Ca3Ag8Au (R3m); r²SCAN; imaginary part of the interband dielectric function at 0.5 eV: 107; imaginary part of the interband dielectric function at 0.75 eV: 50; imaginary part of the interband dielectric function at 1 eV: 29; imaginary part of the interband dielectric function at 1.25 eV: 18; imaginary part of the interband dielectric function at 1.5 eV: 10; imaginary part of the interband dielectric function at 2 eV: 6.6